Calculated properties

tetragonal Ba2SrGaO (P4/mmm) by HISS => calculated E_g 0.00 eV
monoclinic NbVO5(010) slab (P21/m), t_film = 7.4 Å by N12 => calculated E_g 1.90 eV
monoclinic Mn2TiSe4(010) slab (Cm), t_film = 5.2 Å by HSE06 (remark: doubtful: the cells may be in different spin or electronic states, so their differences needn't come from the stated change) => calculated E_g 0.71 eV
tetragonal BaSr3Sb2O (I4mm) by r²SCAN+D4 => calculated E_g 1.13 eV
cubic RhNiCuGa(110) slab (F-43m), t_film = 4.1 Å by r2SCAN => calculated E_g 0.00 eV
tetragonal Hf2CrN3(001) slab (I4/mmm), t_film = 13.1 Å by HSE06 => calculated E_g 0.00 eV
LiIn5S4Se4 (P-42m) by HSE06 => calculated E_g 2.17 eV
monoclinic HgZn4Se3STe (Pm) by PBE0 => calculated E_g 0.78 eV